Crystal, System, Functional, Surface formation energy [J/m2]
ThCr2Si2-type BaPd2As2 (1 0 0), film 6.8 angstroms in thickness, PBE, 0.68